Calculated properties

Task: estimate the PET-OMat-S (machine-learned potential) result for BeAg2PbSe4 (I-4, tetragonal) (constrained to the BeAg2GeSe4 lattice) (remark: without LO-TO splitting).
Answer: highest optical phonon frequency at Γ 520 cm-1

Q: What does SOGGA give for ScAlN2 (P4/nmm) (at 4.5 GPa)?
A: The volume is 9.7 A^3/atom.